Simulation summary

wurtzite AlN in P63mc, B on Al's site next to interstitial N, charge 0, spin 1/2, about Cs symmetry, nucleus: N with 1 N at 1.36 Å and 3 Al at 1.88 to 1.94 Å, 1.36 Å from the atom with the most spin / r2SCAN on HSE06 geometries / ¹⁴N NQCC: -3.56 MHz / site spin magnetisation (Voronoi-cell integration): 0.238 electrons